Relaxed structures from a DFT study of the In vacancy at the In core of the 30° Shockley partial in InP (F-43m)

They can include metastable forms and reference structures, such as a clean host or a free molecule. Learned potentials proposed many of the starting structures, and made any amorphous part.

The defect in the dipole's cell (In287P288, charge +3), relaxed in r2SCAN:
575
Lattice="22.3452 -20.4671 0.9988 21.172 20.4671 -0.9253 0 0 16.707" pbc="T T T"
P 13.002 9.808 -0.387
In 29.913 10.631 -0.355
P 27.519 9.766 -0.259
In 15.428 10.652 -0.271
P 17.896 6.398 -0.222
P 25.145 6.373 -0.195
In 20.314 7.233 -0.19
In 27.544 7.216 -0.244
P 20.285 9.788 -0.207
In 22.699 10.628 -0.205
P 15.455 13.224 -0.25
P 22.699 13.184 -0.168
In 17.888 14.049 -0.177
In 25.107 14.03 -0.204
P 22.815 2.969 -0.101
In 17.97 3.845 -0.148
In 25.21 3.824 -0.123
P 17.951 16.612 -0.092
P 25.128 16.585 -0.122
In 20.384 17.471 -0.07
In 15.863 0.45 0.042
In 22.951 0.419 0.048
P 13.525 -0.475 0.143
P 27.804 -0.466 0.088
P 18.294 -3.823 0.21
P 25.568 -3.835 0.225
In 20.699 -2.978 0.18
In 13.548 -3.03 0.294
In 27.995 -3.042 0.301
P 30.515 -7.214 0.423
In 11.176 -6.565 0.479
P 11.226 -4.051 0.492
P 8.741 -7.298 0.612
In 32.889 -6.218 0.587
P 32.805 -3.563 0.614
In 6.347 -3.014 0.733
In 35.27 -2.823 0.897
P 6.39 -0.45 0.868
In 4.057 0.465 0.984
P 42.929 -0.434 1.074
In 40.545 0.446 1.13
P 4.412 3 1.24
P 35.44 -0.181 1.342
In 6.866 3.832 1.306
P 6.926 6.39 1.426
In 36.015 3.903 1.512
P 35.973 6.436 1.543
P 9.974 -0.638 1.63
In 9.363 7.208 1.626
P 11.895 2.926 1.722
P 33.645 2.943 1.716
In 31.14 7.288 1.696
P 31.136 9.822 1.721
In 11.789 10.688 1.678
P 14.244 6.394 1.772
P 28.772 6.357 1.831
P 16.649 9.803 1.824
In 26.312 10.621 1.838
In 14.303 3.834 1.851
P 21.525 6.38 1.908
In 16.666 7.241 1.855
In 23.933 7.225 1.898
P 23.905 9.778 1.882
In 19.072 10.639 1.879
P 19.087 13.2 1.914
P 26.306 13.175 1.872
In 21.506 14.045 1.929
P 33.475 0.738 1.983
P 19.186 2.982 1.962
P 26.425 2.962 1.968
In 21.595 3.827 1.979
In 28.816 3.802 1.953
P 21.56 16.604 2.015
In 23.976 17.465 1.992
P 24.183 -0.447 2.137
In 12.243 0.413 2.145
In 19.355 0.433 2.147
In 21.958 -16.61 2.234
P 16.954 -0.419 2.193
In 26.568 0.419 2.166
P 19.54 -17.468 2.273
P 22.014 -14.054 2.328
In 24.434 -13.207 2.34
In 21.989 -6.392 2.349
P 21.917 -3.836 2.275
In 17.1 -2.972 2.305
In 24.326 -3.001 2.298
In 17.215 -13.18 2.388
P 17.2 -10.633 2.421
P 24.447 -10.648 2.376
In 19.612 -9.786 2.375
In 26.868 -9.806 2.428
P 19.577 -7.233 2.361
P 26.855 -7.244 2.405
In 14.751 -6.396 2.446
P 14.707 -3.842 2.409
P 29.229 -3.834 2.412
In 29.276 -6.394 2.495
In 9.96 -3.103 2.475
P 31.727 -10.679 2.577
In 12.375 -9.809 2.559
P 12.356 -7.266 2.605
P 34.152 -7.19 2.629
In 7.535 -6.446 2.711
In 31.485 -2.547 2.674
In 36.58 -6.356 2.812
P 7.558 -3.895 2.772
In 7.82 0.427 2.802
P 36.631 -3.773 2.879
In 39.098 -2.999 3
P 2.962 -0.441 3.089
In 0.576 0.438 3.138
P 39.358 -0.447 3.199
In 37.013 0.46 3.306
P 8.137 2.926 3.379
P 37.162 3.009 3.569
In 34.77 7.268 3.644
In 32.33 3.911 3.745
P 10.586 6.313 3.735
P 32.356 6.437 3.747
In 10.595 3.726 3.75
In 12.999 7.222 3.842
P 13 9.801 3.783
In 29.925 10.648 3.825
In 30.299 -0.054 3.935
P 30.097 2.681 3.865
In 27.559 7.223 3.918
P 27.529 9.775 3.915
In 15.423 10.655 3.898
P 15.442 13.229 3.91
P 15.527 2.979 3.978
In 17.952 3.828 4.034
P 17.885 6.387 3.957
P 25.156 6.374 3.981
In 20.304 7.23 3.99
P 20.282 9.789 3.971
In 22.697 10.635 3.973
P 22.71 13.195 4.009
In 17.876 14.046 4.003
In 25.123 14.047 3.974
P 22.817 2.968 4.075
In 25.211 3.822 4.051
P 17.935 16.608 4.093
P 25.185 16.609 4.055
In 20.365 17.461 4.113
P 27.791 -0.487 4.226
P 20.591 -0.433 4.226
In 15.663 0.433 4.243
In 22.985 0.417 4.221
P 23.136 -17.474 4.322
In 25.561 -16.613 4.335
In 18.385 -16.588 4.383
P 25.633 -14.057 4.433
In 20.82 -13.191 4.423
P 23.196 -7.247 4.446
P 25.52 -3.872 4.41
P 18.313 -3.835 4.387
In 20.713 -2.986 4.361
In 27.92 -3.038 4.445
P 13.223 -0.431 4.371
P 18.407 -14.039 4.462
In 28.058 -13.213 4.506
P 20.814 -10.639 4.461
P 28.09 -10.649 4.527
In 15.999 -9.794 4.519
In 23.23 -9.801 4.461
P 15.97 -7.246 4.516
In 18.373 -6.389 4.453
In 25.614 -6.424 4.482
In 13.473 -2.981 4.476
P 13.597 -10.664 4.608
In 30.516 -9.805 4.647
P 30.528 -7.229 4.594
P 32.979 -3.731 4.578
In 11.111 -6.356 4.666
In 32.936 -6.316 4.691
P 11.055 -3.768 4.686
P 8.734 -7.27 4.792
In 6.432 -3.006 4.903
In 33.574 0.657 4.92
In 35.429 -2.999 5.003
P 6.727 -0.445 4.995
In 4.281 0.423 5.132
P 35.781 -0.461 5.333
P 42.878 -0.445 5.273
In 40.505 0.439 5.333
P 4.446 2.978 5.408
In 6.887 3.812 5.465
In 35.966 3.943 5.63
P 6.934 6.375 5.589
P 35.986 6.47 5.719
P 33.595 3.062 5.767
In 9.365 7.2 5.795
P 11.844 2.891 5.931
In 28.869 3.698 5.925
In 31.144 7.251 5.858
P 31.137 9.794 5.891
In 11.791 10.669 5.857
In 14.274 3.804 6.041
P 28.79 6.284 5.953
P 14.228 6.371 5.954
In 16.652 7.232 6.031
P 16.639 9.798 5.998
In 26.31 10.614 6.009
P 26.447 2.943 6.122
P 19.19 2.984 6.137
P 21.525 6.381 6.083
In 23.934 7.223 6.065
P 23.901 9.776 6.057
In 19.064 10.634 6.056
P 19.083 13.197 6.089
P 26.297 13.166 6.054
In 21.503 14.044 6.103
P 31.559 -0.409 6.206
In 21.598 3.827 6.151
P 21.562 16.604 6.188
In 23.979 17.473 6.154
P 16.971 -0.428 6.291
P 24.192 -0.448 6.325
In 19.365 0.433 6.284
In 26.593 0.397 6.295
In 21.952 -16.607 6.421
P 19.539 -17.475 6.46
P 22.01 -14.052 6.506
In 24.428 -13.197 6.519
P 19.578 -7.229 6.547
In 21.99 -6.391 6.531
P 14.706 -3.854 6.535
P 21.915 -3.836 6.466
P 29.275 -3.814 6.544
In 17.097 -2.98 6.461
In 24.322 -3 6.483
In 17.225 -13.166 6.561
P 17.205 -10.622 6.604
P 24.449 -10.64 6.552
In 19.617 -9.78 6.555
In 26.873 -9.801 6.607
P 26.867 -7.238 6.578
In 14.754 -6.406 6.602
In 31.719 -2.943 6.626
In 12.104 0.406 6.566
In 12.371 -9.824 6.687
P 12.357 -7.28 6.691
In 29.288 -6.381 6.657
P 31.727 -10.689 6.75
P 34.153 -7.218 6.803
In 7.527 -6.46 6.902
In 9.923 -3.103 6.916
In 36.588 -6.412 7.01
P 7.525 -3.914 6.995
P 36.651 -3.843 7.097
In 39.091 -2.997 7.189
P 2.989 -0.431 7.188
In 7.675 0.441 7.231
In 0.595 0.436 7.272
P 39.282 -0.434 7.405
In 36.918 0.496 7.44
P 8.091 2.96 7.582
P 9.93 -0.63 7.741
P 37.108 3.029 7.704
In 34.774 7.314 7.812
In 10.562 3.744 7.948
In 32.366 3.892 7.865
P 10.575 6.324 7.916
P 32.382 6.431 7.927
In 12.994 7.22 8.023
In 27.569 7.176 8.044
P 13 9.797 7.968
In 29.916 10.616 7.993
P 30.023 2.981 8.104
P 17.89 6.405 8.134
P 25.157 6.363 8.146
P 27.527 9.736 8.072
In 15.427 10.638 8.086
In 22.693 10.63 8.149
P 15.453 13.208 8.11
In 30.218 0.451 8.215
P 15.556 2.988 8.154
P 22.825 2.967 8.245
In 25.227 3.813 8.201
In 17.967 3.85 8.207
In 20.31 7.236 8.166
P 20.277 9.792 8.15
P 22.692 13.186 8.19
In 17.881 14.047 8.182
In 25.102 14.031 8.151
P 25.122 16.585 8.237
P 17.947 16.613 8.274
In 20.38 17.47 8.293
P 27.848 -0.455 8.386
P 20.552 -0.424 8.406
In 22.958 0.416 8.389
In 15.86 0.453 8.398
P 23.145 -17.477 8.496
In 25.572 -16.618 8.499
In 20.696 -2.977 8.538
P 13.524 -0.475 8.497
In 18.356 -16.596 8.55
P 25.635 -14.06 8.601
P 18.403 -14.045 8.636
In 20.818 -13.193 8.601
P 20.822 -10.638 8.637
In 23.238 -9.794 8.639
P 23.216 -7.236 8.621
In 18.363 -6.377 8.631
P 18.291 -3.823 8.567
P 25.585 -3.839 8.573
In 13.546 -3.03 8.648
In 28.008 -3.011 8.601
In 28.064 -13.228 8.673
P 28.09 -10.661 8.702
In 15.991 -9.776 8.696
P 15.954 -7.226 8.698
In 25.633 -6.4 8.651
P 13.577 -10.612 8.787
In 30.514 -9.817 8.82
P 30.521 -7.238 8.766
In 11.175 -6.569 8.831
P 11.225 -4.055 8.845
P 32.969 -3.772 8.788
In 32.941 -6.365 8.874
P 8.742 -7.31 8.964
In 6.343 -3.015 9.091
In 35.414 -3.024 9.18
P 6.386 -0.451 9.228
In 4.052 0.462 9.347
P 42.912 -0.434 9.443
P 35.715 -0.452 9.516
In 40.52 0.436 9.496
P 4.41 2.996 9.599
In 6.864 3.828 9.662
In 35.989 3.949 9.809
P 6.922 6.386 9.781
In 33.549 0.666 9.939
P 35.985 6.475 9.882
P 9.974 -0.64 9.985
P 33.57 3.15 10.003
In 9.36 7.2 9.981
In 31.163 7.268 10.029
In 11.789 10.663 10.044
P 11.895 2.927 10.078
P 14.239 6.401 10.135
P 31.146 9.808 10.07
In 14.301 3.84 10.209
In 28.799 3.848 10.183
P 28.775 6.389 10.159
In 16.663 7.246 10.215
In 23.943 7.22 10.237
P 16.641 9.809 10.193
P 23.91 9.774 10.229
In 19.066 10.642 10.239
In 26.32 10.61 10.168
P 26.31 13.165 10.216
P 19.193 2.986 10.314
P 26.431 2.961 10.306
In 21.605 3.827 10.324
P 21.532 6.381 10.257
P 19.076 13.204 10.278
In 21.498 14.046 10.288
P 31.389 -0.454 10.428
In 26.596 0.413 10.444
P 21.549 16.606 10.382
In 23.969 17.464 10.352
P 16.957 -0.415 10.547
P 24.203 -0.442 10.481
In 12.243 0.414 10.499
In 19.359 0.437 10.5
P 19.527 -17.476 10.626
In 21.948 -16.614 10.591
P 21.933 -3.829 10.627
In 24.345 -2.995 10.639
P 22.009 -14.057 10.682
In 17.228 -13.163 10.733
In 24.43 -13.208 10.694
P 24.447 -10.648 10.729
In 19.621 -9.777 10.726
P 19.585 -7.225 10.713
In 21.997 -6.385 10.7
P 29.246 -3.836 10.738
In 17.1 -2.969 10.659
P 17.208 -10.619 10.771
In 26.868 -9.809 10.78
P 26.858 -7.244 10.753
In 14.752 -6.393 10.799
In 29.28 -6.409 10.835
P 14.708 -3.839 10.763
In 9.96 -3.106 10.827
In 31.672 -3.01 10.826
P 31.723 -10.688 10.931
In 12.378 -9.806 10.908
P 12.357 -7.263 10.957
P 34.151 -7.221 10.998
In 7.538 -6.454 11.062
P 7.56 -3.901 11.125
In 36.586 -6.411 11.195
In 7.822 0.427 11.156
P 36.635 -3.834 11.286
In 39.086 -3.009 11.367
P 2.946 -0.441 11.451
In 0.555 0.434 11.506
P 39.287 -0.443 11.575
In 36.942 0.491 11.634
P 8.139 2.927 11.734
P 37.111 3.029 11.885
In 34.794 7.292 11.993
In 10.596 3.729 12.106
In 32.328 3.961 12.106
P 10.586 6.316 12.093
P 32.377 6.477 12.125
In 12.996 7.233 12.208
In 27.554 7.251 12.247
P 12.991 9.818 12.167
In 29.94 10.639 12.176
P 15.531 2.981 12.331
P 30 3.006 12.299
P 17.889 6.387 12.311
P 25.162 6.377 12.329
In 20.309 7.229 12.34
P 20.287 9.787 12.322
P 27.532 9.795 12.259
In 22.703 10.632 12.321
In 15.418 10.659 12.275
P 15.427 13.236 12.315
In 25.128 14.039 12.321
P 22.828 2.973 12.426
In 17.956 3.829 12.386
In 25.222 3.826 12.392
P 22.714 13.191 12.359
In 17.865 14.051 12.37
P 25.189 16.603 12.405
In 30.124 0.473 12.453
P 17.909 16.617 12.473
In 20.347 17.464 12.479
P 27.783 -0.458 12.578
P 20.604 -0.428 12.576
In 15.664 0.436 12.596
In 22.998 0.424 12.561
P 23.129 -17.477 12.678
In 18.363 -16.593 12.726
In 25.556 -16.615 12.69
P 18.321 -3.829 12.739
P 25.569 -3.843 12.75
In 20.723 -2.981 12.709
P 13.225 -0.429 12.725
P 25.628 -14.058 12.788
P 18.4 -14.041 12.813
In 20.817 -13.191 12.776
P 20.818 -10.636 12.814
In 23.235 -9.793 12.814
P 23.209 -7.235 12.797
In 18.38 -6.382 12.804
In 25.627 -6.405 12.829
In 13.474 -2.979 12.83
In 27.984 -3.015 12.796
In 28.055 -13.215 12.86
P 28.085 -10.651 12.882
In 16.009 -9.782 12.871
P 15.977 -7.236 12.869
P 30.518 -7.232 12.948
P 13.606 -10.644 12.963
In 30.511 -9.811 12.999
In 11.114 -6.355 13.02
P 11.057 -3.767 13.039
P 32.952 -3.75 12.992
P 8.741 -7.276 13.144
In 32.935 -6.351 13.065
In 6.434 -3.007 13.254
P 6.728 -0.446 13.347
In 35.407 -3.007 13.378
In 4.284 0.424 13.482
P 42.829 -0.439 13.638
P 35.69 -0.43 13.715
In 40.443 0.441 13.71
P 4.448 2.979 13.76
In 6.889 3.816 13.817
P 6.936 6.381 13.943
In 36.001 3.958 13.999
P 35.987 6.482 14.077
In 33.538 0.696 14.191
P 33.578 3.169 14.194
In 9.367 7.211 14.15
In 31.171 7.266 14.248
In 11.777 10.717 14.237
P 11.846 2.893 14.284
P 14.231 6.373 14.31
P 28.766 6.431 14.344
P 31.148 9.807 14.258
In 14.276 3.805 14.394
In 28.785 3.903 14.366
P 21.531 6.38 14.434
In 16.657 7.229 14.386
In 23.938 7.224 14.417
P 16.646 9.795 14.359
P 23.906 9.776 14.408
In 19.071 10.632 14.408
In 26.313 10.615 14.364
P 19.09 13.195 14.441
P 26.302 13.167 14.405
P 19.195 2.983 14.488
P 26.433 2.969 14.499
In 21.603 3.827 14.503
In 21.51 14.042 14.453
P 21.567 16.602 14.536
In 23.984 17.471 14.502
P 31.377 -0.459 14.597
P 16.976 -0.427 14.642
In 19.37 0.434 14.633
P 24.187 -0.443 14.684
In 26.569 0.42 14.656
P 19.518 -17.475 14.807
In 21.94 -16.609 14.771
P 21.929 -3.83 14.814
In 17.101 -2.979 14.813
In 24.34 -2.999 14.825
P 22.003 -14.054 14.861
In 17.231 -13.16 14.915
In 24.422 -13.199 14.873
P 24.443 -10.641 14.907
In 19.621 -9.776 14.908
P 19.583 -7.224 14.898
P 26.852 -7.241 14.934
In 21.996 -6.386 14.883
P 14.71 -3.85 14.888
P 29.23 -3.833 14.92
In 12.106 0.408 14.92
P 17.208 -10.616 14.958
In 12.381 -9.814 15.046
In 26.866 -9.805 14.962
P 12.361 -7.273 15.047
In 14.759 -6.402 14.956
In 29.271 -6.406 15.017
P 31.726 -10.674 15.108
In 31.654 -3.02 15.057
P 34.114 -7.147 15.224
In 7.531 -6.46 15.25
P 7.529 -3.914 15.345
In 9.926 -3.102 15.268
In 36.556 -6.351 15.4
P 36.563 -3.76 15.536
P 2.989 -0.432 15.533
In 39.041 -2.991 15.567
In 0.597 0.438 15.612
In 7.68 0.444 15.58
P 39.202 -0.425 15.801
In 36.835 0.519 15.906
P 8.094 2.964 15.934
P 9.933 -0.629 16.093
P 37.117 3.047 16.075
In 34.782 7.312 16.186
In 10.564 3.748 16.3
P 10.577 6.329 16.269
P 32.39 6.432 16.331
In 29.994 0.648 16.375
In 32.433 3.894 16.371
In 12.995 7.228 16.374
P 15.559 2.984 16.504
P 30.023 3.118 16.489
P 23.145 -17.475 16.841
In 25.573 -16.614 16.847
P 20.549 -0.426 16.758
In 18.369 -16.588 16.91
P 25.638 -14.056 16.952
P 18.4 -14.039 16.994
In 20.817 -13.19 16.958
In 28.068 -13.221 17.026
P 20.82 -10.636 16.992
In 23.236 -9.793 16.996
P 23.212 -7.235 16.976
In 18.364 -6.378 16.984
In 25.628 -6.399 17.015
P 28.094 -10.652 17.056
P 13.581 -10.615 17.146
In 15.994 -9.777 17.053
P 15.955 -7.227 17.052
In 30.518 -9.799 17.178
